According to HSE06, MgCd4Se3Te2 [R3m] has a ΔE_f of -0.8 eV per atom.

At the HSE06 level, Zn2HgSTe2 [Imm2] shows a ΔE_f of -0.5 eV per atom.

At the GAM level, LaZn3Al [I4mm] shows a ΔE_f of -0.1 eV per atom.

According to SCAN+rVV10, Ba2SiF8 [C2/m] has a ΔE_f of -3.9 eV per atom.